Simulation summary

When the band of the Mo-O stretch of O bonded to Mo (the higher in wavenumber of 2 such; one mode per cell) at the reacting site after the step O-SiMe3* + MoO2Cl2 → O-MoO2Cl* + SiMe3Cl (earlier: SiMe3(NMe2) binds at O-H and loses NMe2 as HNMe2) on hydroxylated α-cristobalite SiO2(101) (single silanols, 4.9 OH/nm²) (in-plane cell area of 1.6 nm²) is calculated with r2SCAN+rVV10 (remark: the product may have lower forms), the bond length averaged over the stretching bonds is 1.674 Å, the interatomic force constant along the bond axis, from the Cartesian Hessian is 51.4 eV/Å² and the assigned motion's contribution to the vibrational band is 68 %.